At the PET-OMat-S (machine-learned potential) level, PbGeSe3 (P2/m, No. 10) (remark: doubtful: it includes the strain energy of another functional's geometry) shows a formation energy referenced to the R-3m phases of Ge2Se3 and Pb2Se3 of 73.34 meV/atom.